Calculated properties

crystal & symmetry & system & method & remark & result \\
\hline
ScCu2Zn & Fm-3m & - & PBEsol & - & electronic DOS in a window of about ±0.2 eV centered on the Fermi energy 0.618 states/eV per atom; average band velocity magnitude at E$_F$ 4.905 10⁵ m/s; polycrystalline shear modulus in the Voigt-Reuss-Hill approximation 33.76 GPa; Hill Young's modulus E$_H$ 92.13 GPa; c$_{11}$ 138.9 GPa; c$_{12}$ 100.2 GPa \\
A15 AuV$_3$ & - & -1% [110] uniaxial strain & r2SCAN & - & electronic DOS in a window of about ±0.2 eV centered on the Fermi energy 1.591 states/eV per atom; energy relative to the unstrained structure 0.838 meV atom⁻¹; stress along the uniaxial loading direction (positive for tension) -1.844 GPa \\
tetragonal CuRh$_8$ & I4/mmm, tetragonal & pressurized to 4 GPa & r2SCAN & - & electronic DOS in a window of about ±0.2 eV centered on the Fermi energy 1.607 states/eV per atom \\
cubic SnCoAu$_2$ & F$\bar{4}$3m, cubic & - & SCAN & - & electronic DOS in a window of about ±0.2 eV centered on the Fermi energy 0.259 states/eV per atom; average band velocity magnitude at E$_F$ 9.407 10⁵ m/s; spin polarization around the Fermi energy -9.34 %; largest single-site spin moment (m$_{max}$) 1.948 μ_B \\
tetragonal Fe$_4$USi$_4$ & I4/m, tetragonal & - & r2SCAN & not the ground state & electronic DOS in a window of about ±0.2 eV centered on the Fermi energy 0.734 states/eV per atom; spin polarization around the Fermi energy -28.77 %; largest single-site spin moment (m$_{max}$) 2.349 μ_B \\
Heusler Rh$_2$MnSi & - & - & PBEsol+SOC & - & electronic DOS in a window of about ±0.2 eV centered on the Fermi energy 0.527 states/eV per atom; largest single-site spin moment (m$_{max}$) 3.617 μ_B; maximum absolute m$_{orb}$ over all atomic sites 0.021 μ_B \\
rhombohedral CuAg$_3$Se$_2$ & R32, rhombohedral & under biaxial strain of -0.5% in the (11$\bar{2}$0) plane & PBEsol & - & electronic DOS in a window of about ±0.2 eV centered on the Fermi energy 0.052 states/eV per atom; energy relative to the unstrained structure 0.319 meV atom⁻¹; average of the two in-plane principal stresses (tension taken as positive) -0.484 GPa \\
hexagonal ScTe & P6$_3$/mmc, hexagonal & under biaxial strain of +1.5% in the (10$\bar{1}$0) plane & SCAN+rVV10 & - & electronic DOS in a window of about ±0.2 eV centered on the Fermi energy 0.575 states/eV per atom; energy relative to the unstrained structure 2.826 meV atom⁻¹; average of the two in-plane principal stresses (tension taken as positive) 1.496 GPa \\
tetragonal TaFeLaBaO$_6$ & I$\bar{4}$, tetragonal & - & r2SCAN & doubtful: the cells may be in different spin or electronic states, so their differences needn't come from the stated change & electronic DOS in a window of about ±0.2 eV centered on the Fermi energy 0.329 states/eV per atom; largest single-site spin moment (m$_{max}$) 3.599 μ_B \\
NiRu6Al & P4/mmm & on the lattice of NiCu6Al & HSE06 & - & electronic DOS in a window of about ±0.2 eV centered on the Fermi energy 0.859 states/eV per atom \\
monoclinic Ni$_4$Pt$_2$Mn & C2/m, monoclinic & - & LDA & - & electronic DOS in a window of about ±0.2 eV centered on the Fermi energy 1.551 states/eV per atom; spin polarization around the Fermi energy -34.50 %; largest single-site spin moment (m$_{max}$) 3.296 μ_B \\
Y4HfRh5 & P4/mmm & +0.5% uniaxial strain along [001] & PBEsol & - & electronic DOS in a window of about ±0.2 eV centered on the Fermi energy 0.488 states/eV per atom \\
monoclinic Ni$_2$PtCo$_3$FeMn & P2/m, monoclinic & under biaxial strain of +3.6% in the (001) plane & r2SCAN & - & electronic DOS in a window of about ±0.2 eV centered on the Fermi energy 0.621 states/eV per atom; spin polarization around the Fermi energy -53.56 %; largest single-site spin moment (m$_{max}$) 3.509 μ_B \\
monoclinic Al$_3$Ru$_7$ & C2/m, monoclinic & - & r2SCAN & - & electronic DOS in a window of about ±0.2 eV centered on the Fermi energy 0.716 states/eV per atom \\
tetragonal Co$_2$NiTi & P4/mmm, tetragonal & pressurized to 5 GPa & AM05 & - & electronic DOS in a window of about ±0.2 eV centered on the Fermi energy 0.997 states/eV per atom; average band velocity magnitude at E$_F$ 2.317 10⁵ m/s; spin polarization around the Fermi energy -40.96 %; largest single-site spin moment (m$_{max}$) 0.835 μ_B \\
Hf4CrC2Te & P-6m2 & - & rMS-RPBEl & - & electronic DOS in a window of about ±0.2 eV centered on the Fermi energy 0.441 states/eV per atom; spin polarization around the Fermi energy 0.37 %; largest single-site spin moment (m$_{max}$) 3.406 μ_B \\
TiRuRhAl & F-43m & +1.2% biaxial strain in the (110) plane & PBEsol & - & electronic DOS in a window of about ±0.2 eV centered on the Fermi energy 0.073 states/eV per atom; energy relative to the unstrained structure 5.089 meV atom⁻¹; average of the two in-plane principal stresses (tension taken as positive) 4.882 GPa \\
monoclinic Sc$_3$Se$_2$S$_2$ & C2/m, monoclinic & +2% axial strain along [010] at fixed cross-section & r2SCAN & - & electronic DOS in a window of about ±0.2 eV centered on the Fermi energy 0.439 states/eV per atom; energy relative to the unstrained structure 3.220 meV atom⁻¹; stress along the uniaxial loading direction (positive for tension) 2.408 GPa \\
Y2Pd6In & P-3m1 & - & r²SCAN+SOC & doubtful & electronic DOS in a window of about ±0.2 eV centered on the Fermi energy 0.373 states/eV per atom \\
TaNb9 & P4/mmm & - & PBEsol & doubtful: the k-mesh, or the interpolation on it, may be too coarse & electronic DOS in a window of about ±0.2 eV centered on the Fermi energy 1.529 states/eV per atom \\
tetragonal In$_4$IrSc$_5$ & P4/mmm, tetragonal & - & PBEsol & - & electronic DOS in a window of about ±0.2 eV centered on the Fermi energy 0.836 states/eV per atom \\
cubic Rh$_7$W & Fm$\bar{3}$m, cubic & - & r²SCAN+rVV10 & - & electronic DOS in a window of about ±0.2 eV centered on the Fermi energy 0.871 states/eV per atom \\
tetragonal PtPdSi$_2$ & P4mm, tetragonal & +0.5% [100] uniaxial strain & r2SCAN & - & electronic DOS in a window of about ±0.2 eV centered on the Fermi energy 0.180 states/eV per atom; average band velocity magnitude at E$_F$ 7.646 10⁵ m/s; energy relative to the unstrained structure 0.144 meV atom⁻¹; stress along the uniaxial loading direction (positive for tension) 0.572 GPa \\
trigonal Mo$_2$NbS$_4$Se$_2$ & P3m1, trigonal & - & HSE06+D3(BJ) & - & electronic DOS in a window of about ±0.2 eV centered on the Fermi energy 0.200 states/eV per atom \\